A neutral zinc-on-silicon antisite in zinc orthosilicate in I$\bar{4}$2d, No. 122 (relative to the pure elements, supercell of 28 atoms) was studied in PBE+D3 (remark: doubtful: it includes the strain energy of another functional's geometry), where its defect formation enthalpy ΔH$_f$ equals 8.21 eV.
Within PBE, the neutral sulfur vacancy (site 1 of 2) in S$_3$Sn$_2$Te in Ima2, No. 46 (relative to the pure elements, supercell of 24 atoms) is found to have a defect formation enthalpy ΔH$_f$ of 0.92 eV.
A neutral Co vacancy in CoSbS in P213 (24-atom cell, from the pure elements) was studied in PET-OMat-S (machine-learned potential), where its defect formation enthalpy ΔH$_f$ equals 1.92 eV.
Within PET-OMat-S (machine-learned potential), a neutral boron-on-nickel antisite in yttrium nickel borocarbide in I4/mmm, No. 139 (relative to the pure elements, supercell of 30 atoms) is found to have a defect formation enthalpy ΔH$_f$ of 1.56 eV.